DFT results

Calculations on a ruthenium-for-hafnium substitution in monoclinic HfO$_{2}$ (No. 14) (total spin moment of 2 μB in the +2 charge state and 3 μB in the +1 charge state) with HSE06 (remark: a lower electronic state was found; such energies were too low in their lab check) yield a vertical emission energy if radiative (electron capture at charge +2) of 3.77 eV.
With r²SCAN, we obtain for Rh on Ga's site in InGaZnO4 (P2/m) (with its cations ordered, net spin 0 μB at charge +2 and 1 μB at charge +1) (remark: a lower electronic state was found; one charge would lose its carrier to a band; such energies were too low in their lab check) a vertical emission energy if radiative (electron capture at charge +2) of 0.89 eV and a vertical photoionization energy (hole release from charge +2) of 0.90 eV.